Calculated properties

triclinic Hg2P2O7·2H2O [P-1] by r²SCAN => 5d orbital population per Hg atom (occupied states) 9.9, DOS-weighted average of E − E_VBM over occupied Hg 5d states -4.39 eV, 1s orbital population per H atom (occupied states) 0.4, DOS-weighted average of E − E_VBM over occupied H 1s states -6.92 eV, 3p orbital population per P atom (occupied states) 1.1, DOS-weighted average of E − E_VBM over occupied P 3p states -5.29 eV
tetragonal Zr8Rh [I4/mmm] by r²SCAN => 4d orbital population per Zr atom (occupied states) 3.1, normalized first moment of the occupied Zr 4d projected density of states about E_F -1.41 eV, 4d orbital population per Rh atom (occupied states) 8.3, normalized first moment of the occupied Rh 4d projected density of states about E_F -2.89 eV
U4Ru7Ge6 [Im-3m] by r²SCAN => 4s orbital population per Ge atom (occupied states) 1.2, normalized first moment of the occupied Ge 4s projected density of states about E_F -9.12 eV, 4p orbital population per Ge atom (occupied states) 2.6, normalized first moment of the occupied Ge 4p projected density of states about E_F -3.31 eV
hexagonal CaPt2Si [P6222] by r²SCAN => 5d orbital population per Pt atom (occupied states) 9.1, normalized first moment of the occupied Pt 5d projected density of states about E_F -3.80 eV, 3p orbital population per Si atom (occupied states) 3.1, normalized first moment of the occupied Si 3p projected density of states about E_F -4.09 eV
triclinic C14H20N6NiS4 [P-1] by r2SCAN+rVV10 => 1s orbital population per H atom (occupied states) 0.6, DOS-weighted average of E − E_VBM over occupied H 1s states -6.61 eV, 3p orbital population per S atom (occupied states) 4.3, DOS-weighted average of E − E_VBM over occupied S 3p states -3.55 eV
tetragonal Ti2NbRh2Al5 [P4/mbm] by r²SCAN => 3d orbital population per Ti atom (occupied states) 2.7, normalized first moment of the occupied Ti 3d projected density of states about E_F -2.07 eV, 4d orbital population per Nb atom (occupied states) 4.6, normalized first moment of the occupied Nb 4d projected density of states about E_F -2.23 eV, 4d orbital population per Rh atom (occupied states) 8.4, normalized first moment of the occupied Rh 4d projected density of states about E_F -3.64 eV
hexagonal Zr6CrTe2 [P-62m] by r²SCAN => 4d orbital population per Zr atom (occupied states) 3.2, normalized first moment of the occupied Zr 4d projected density of states about E_F -1.77 eV, 3d orbital population per Cr atom (occupied states) 5.0, normalized first moment of the occupied Cr 3d projected density of states about E_F -2.00 eV, 5s orbital population per Te atom (occupied states) 1.6, normalized first moment of the occupied Te 5s projected density of states about E_F -13.16 eV
CoPd12In3 [P4/mmm] by r²SCAN => 3d orbital population per Co atom (occupied states) 7.5, normalized first moment of the occupied Co 3d projected density of states about E_F -2.62 eV, 4d orbital population per Pd atom (occupied states) 9.3, normalized first moment of the occupied Pd 4d projected density of states about E_F -2.56 eV, 5s orbital population per In atom (occupied states) 1.1, normalized first moment of the occupied In 5s projected density of states about E_F -6.00 eV
tetragonal Ba2MgPt4Sb3 [P-4m2] by r²SCAN => 5p orbital population per Sb atom (occupied states) 3.8, normalized first moment of the occupied Sb 5p projected density of states about E_F -3.71 eV
C24H28B2N16O2Sr [P-1] by r2SCAN+rVV10 => 2p orbital population per B atom (occupied states) 1.5, DOS-weighted average of E − E_VBM over occupied B 2p states -6.70 eV, 2p orbital population per C atom (occupied states) 2.7, DOS-weighted average of E − E_VBM over occupied C 2p states -4.77 eV, 2p orbital population per O atom (occupied states) 5.1, DOS-weighted average of E − E_VBM over occupied O 2p states -3.47 eV
orthorhombic LaRuIn4 [Cmcm] by r²SCAN => 5d orbital population per La atom (occupied states) 2.2, normalized first moment of the occupied La 5d projected density of states about E_F -2.05 eV, 4f orbital population per La atom (occupied states) 0.2, normalized first moment of the occupied La 4f projected density of states about E_F -1.19 eV, 4d orbital population per Ru atom (occupied states) 7.6, normalized first moment of the occupied Ru 4d projected density of states about E_F -1.58 eV
monoclinic La4CoPt [C2/c] by r²SCAN => 5d orbital population per La atom (occupied states) 2.2, normalized first moment of the occupied La 5d projected density of states about E_F -1.77 eV, 4f orbital population per La atom (occupied states) 0.2, normalized first moment of the occupied La 4f projected density of states about E_F -1.79 eV, 3d orbital population per Co atom (occupied states) 7.9, normalized first moment of the occupied Co 3d projected density of states about E_F -1.88 eV